{"compound": "KInI3", "space_group": "R3, no. 146", "method": "DFT-PBEsol", "elastic constant C13 [GPa]": 11.72, "elastic constant C33 [GPa]": 14.99, "elastic constant C44 [GPa]": 7.48, "Poisson's ratio (Hill average)": 0.347, "longitudinal speed of sound in a polycrystal [km/s]": 2.235, "transverse speed of sound in a polycrystal [km/s]": 1.083}
{"compound": "CuPtAgAl", "space_group": "F-43m, no. 216", "method": "RPA@PBEsol", "remark": "doubtful: it includes the strain energy of another functional's geometry", "energy of formation [eV/atom]": -0.21}
{"compound": "NaCaIrH6", "space_group": "P42/mmc", "method": "MACE-MPA-0 (machine-learned potential)", "bulk modulus [GPa]": 46}
{"compound": "Pd6CoNi2Sn3", "space_group": "C2/m, no. 12", "method": "DFT-r2SCAN", "density [g/cm³]": 10.68, "mean distance to the nearest neighbour [Å]": 2.732, "lattice constant a [Å]": 9.573, "lattice constant b [Å]": 5.592, "lattice constant c [Å]": 6.804, "β of the conventional cell [°]": 90.95}